DFT results

[DFT (r2SCAN)] cubic perovskite RbPdF₃: net magnetic moment μ = 0.0 Bohr magnetons per atom